Calculated properties

Within r²SCAN, the (311) surface of Sc2OsIr (Fm-3m) is found to have a work function of 3.5 eV. Within DD-r2SCANH with spin-orbit coupling, BaBr₂·2H₂O (C2/c) is found to have an excess of the least direct gap over the band gap by DD-r2SCANH of 0.00 eV. Cs₂Cu₅Au₁₂ intermetallic (R3̄m) was studied in PBE, where its formation energy equals 0.0 eV per atom. Within our DFT code (PBE, frozen lattice), Si displaced from its lattice site in Si strained by +2.5% is found to have a displacement threshold of 7.98 eV and a barrier against return of 0.269 eV. alluaudite-like Na₃In₂P₃O₁₂ was studied in r²SCAN, where its net magnetic moment equals 0.0 μB per atom. Within r²SCAN, the (10-11) surface of CaAcSi (P63/mmc) is found to have a surface energy of 0.7 J/m². La₂Rh₂Ga intermetallic (P4/mbm) was studied in r²SCAN, where its formation energy equals -0.7 eV per atom. Within our DFT code (PBEsol), ZrO2: monoclinic ZrO2 with 1 C added and 3 O removed, in charge state −1, structure 8b4f9e is found to have an energy from the start of -0.39 eV. silver rhodium chloride (Ag₃RhCl₆) (P3̄1c) was studied in r²SCAN, where its volume equals 22 Å³ per atom. Within r2SCAN+rVV10, ruthenium molybdenum selenide (RuMo₂Se₄) (P1̄) is found to have a density of 6.81 g/cm³, an energy above competing phases of -14 meV/atom and a cohesive energy of 4.88 eV/atom. Within r2SCAN+rVV10, the (112) surface of Pd5TlAs (P4/mmm) is found to have a work function of 4.8 eV. potassium iridium germanide (K₃Ir₄Ge₄) (I4̄3m) was studied in r2SCAN+rVV10, where its formation energy equals -0.2 eV per atom. Li₃LaBi₂ intermetallic (P3̄m1) was studied in HSE06+D3, where its formation energy equals -1.0 eV per atom. Within HSE06, InCsSiF₆ (F4̄3m) is found to have a calculated band gap of 6.0 eV. Within r²SCAN, SrLa₃Ga₄Al₂ intermetallic (Amm2) is found to have a formation energy of -0.6 eV per atom. The (101̄1) facet of NiRhBi₂ intermetallic (P3̄m1) (alternate slab termination, spin-restricted) was studied in r²SCAN, where its surface energy equals 1.0 J/m². Within r²SCAN, BaNb₂O₁₁P₂ (Cm) is found to have a density of 3.98 g/cm³, an energy above competing phases of 12 meV/atom and a cohesive energy of 6.16 eV/atom. Within r2SCAN+rVV10, cesium magnesium fluoride (CsMgF₃) (R3̄m) is found to have a net magnetic moment of 0.0 μB per atom. The (001) facet of lanthanum scandium magnesium antimonide (La₂ScMgSb₂) (P4̄m2) was studied in r2SCAN+rVV10, where its work function equals 2.7 eV. Ru: the Ru(0001) surface with 3 N and 3 H added, and 1 Ru removed, structure 39696c was studied in r²SCAN, where its energy from the start equals -0.35 eV. Within PBE, neodymium nickel arsenide (Nd₂NiAs₂) (P4̄m2) (remark: 4f moments left out) is found to have a net magnetic moment of 0.0 μB per atom. cesium lithium rhodium iodide (Cs₂LiRhI₆) (P3̄m1) was studied in HSE06, where its calculated band gap equals 2.0 eV. Within VASP (PBEsol), 10^18 cm⁻³ Li-doped CuInSe₂ from growth at 600 °C, Cu share 0.8 and anion share 0.4 (remark: a lower limit) is found to have a log10 of the solubility per cm³ of 21.50. Within r²SCAN, TaV2B6 (P6/mmm) is found to have a formation energy of -0.7 eV per atom. strontium cadmium zinc fluoride (SrCdZnF₆) (Aea2) was studied in r²SCAN, where its density equals 5.13 g/cm³, its energy above competing phases equals 31 meV/atom and its cohesive energy equals 4.15 eV/atom. Within r²SCAN, KSiBO₄ (P6₃) is found to have a hole self-trapping energy of 0.56 eV and a depth of the self-trapped hole's level of 1.73 eV. Within r²SCAN, PrNi2Sb2 (P4/nmm) is found to have a density of 8.36 g/cm³, an energy above competing phases of -6 meV/atom and a states at Fermi level of 0.40 per eV per atom. Within r²SCAN, yttrium mercury oxide (Y₂HgO₄) (P3̄m1) is found to have a density of 6.62 g/cm³, an energy above competing phases of -18 meV/atom and a cohesive energy of 5.77 eV/atom. Ca₃Ni₅In intermetallic (Imma) was studied in r²SCAN, where its calculated band gap equals 0.0 eV. cesium lithium tungstate (CsLiWO₄) (I4̄) was studied in r²SCAN, where its electron self-trapping energy equals 1.05 eV, its depth of the self-trapped electron's level equals 2.77 eV and its depth of the level of an electron self-trapped on W equals 2.77 eV. The (101̄) facet of sodium rhodium fluoride (Na₃RhF₆) (P2₁/c) was studied in r2SCAN+rVV10, where its surface energy equals 0.6 J/m². threefold-coordinated oxygen vacancy adjacent to Al in polar HfO₂ at Δμ(O) = −2 eV was studied in our DFT code (r2SCAN, Freysoldt), where its relaxation energy of the first electron equals 1.08 eV, its optical depth of the first electron equals 2.58 eV and its binding energy equals 1.17 eV.